| crystal | space group | case | theory | result |
|---|---|---|---|---|
| Fe4V5B2 | Cmmm | double counting: fixed, bands: r2scan, kelvin: 600 | r2SCAN+DMFT at 600 K with a fixed double counting, paramagnetic | paramagnet's gap by DMFT 0.0 eV; paramagnet's largest lasting local moment along one axis by DMFT 0.83 μB; largest instantaneous local moment along one axis by DMFT 1.89 μB |
| Cu3Ni2Fe3 | P4/mmm | double counting: fixed, bands: r2scan, kelvin: 600 | r2SCAN+DMFT at 600 K with a fixed double counting, paramagnetic | paramagnet's gap by DMFT 0.0 eV |
| Nb3Mn20C6 | Fm-3m | double counting: fixed, bands: pbesol, kelvin: 600 | PBEsol+DMFT at 600 K with a fixed double counting, paramagnetic | paramagnet's gap by DMFT 0.0 eV; mass enhancement by DMFT 3.16; electronic heat capacity coefficient γ by DMFT, per formula unit 442.2 mJ/(mol K²); paramagnet's largest lasting local moment along one axis by DMFT 1.76 μB; largest instantaneous local moment along one axis by DMFT 2.62 μB |
| V2TiC2 | Immm | - | r2SCAN+DMFT at 600 K with a fixed double counting, paramagnetic | paramagnet's gap by DMFT 0.0 eV; mass enhancement by DMFT 1.18; largest instantaneous local moment along one axis by DMFT 1.74 μB; paramagnet's largest lasting local moment along one axis by DMFT 0.07 μB |
| KTc4O8 | C2/m | double counting: following, bands: r2scan, kelvin: 600 | r2SCAN+DMFT at 600 K, paramagnetic | paramagnet's gap by DMFT 0.0 eV; lasting local moment by DMFT 2.63 μB; instantaneous local moment by DMFT 2.86 μB |
| HfNbC | Pmn21 | - | r2SCAN+DMFT at 600 K with a fixed double counting, paramagnetic | paramagnet's gap by DMFT 0.0 eV; mass enhancement by DMFT 1.05; electronic heat capacity coefficient γ by DMFT, per formula unit 2.6 mJ/(mol K²); largest instantaneous local moment along one axis by DMFT 1.69 μB; paramagnet's largest lasting local moment along one axis by DMFT 0.07 μB |
| cubic perovskite strontium cobaltate | - | j: 1.15, double counting: following, bands: r2scan, kelvin: 600 | r2SCAN+DMFT at 600 K with J = 1.15 eV, paramagnetic | paramagnet's gap by DMFT 0.0 eV; paramagnet's largest lasting local moment along one axis by DMFT 1.22 μB; largest instantaneous local moment along one axis by DMFT 1.79 μB |
| Fe8Mn | I4/mmm | - | r2SCAN+DMFT at 600 K with a fixed double counting, paramagnetic | paramagnet's gap by DMFT 0.0 eV; largest instantaneous local moment along one axis by DMFT 2.96 μB; paramagnet's largest lasting local moment along one axis by DMFT 2.38 μB |
| In2RuMnSc4 | P4/mmm | double counting: fixed, bands: pbesol, kelvin: 600 | PBEsol+DMFT at 600 K with a fixed double counting, paramagnetic | paramagnet's gap by DMFT 0.0 eV; lasting local moment by DMFT 3.61 μB; instantaneous local moment by DMFT 3.72 μB |
| CrScSi | P4/nmm | double counting: fixed, bands: pbesol, kelvin: 600 | PBEsol+DMFT at 600 K with a fixed double counting, paramagnetic | paramagnet's gap by DMFT 0.0 eV; lasting local moment by DMFT 2.55 μB; instantaneous local moment by DMFT 3.1 μB |
| BaTi2As2 | I4/mmm | double counting: fixed, bands: r2scan, kelvin: 600 | r2SCAN+DMFT at 600 K with a fixed double counting, paramagnetic | paramagnet's gap by DMFT 0.0 eV; mass enhancement by DMFT 1.29; electronic heat capacity coefficient γ by DMFT, per formula unit 13.6 mJ/(mol K²); paramagnet's largest lasting local moment along one axis by DMFT 0.28 μB; largest instantaneous local moment along one axis by DMFT 1.61 μB |
| GaFe4S8 | F-43m | double counting: fixed, bands: pbesol, kelvin: 600 | PBEsol+DMFT at 600 K with a fixed double counting, paramagnetic | paramagnet's gap by DMFT 0.0 eV; mass enhancement by DMFT 1.34; electronic heat capacity coefficient γ by DMFT, per formula unit 31.2 mJ/(mol K²); paramagnet's largest lasting local moment along one axis by DMFT 0.26 μB; largest instantaneous local moment along one axis by DMFT 1.68 μB |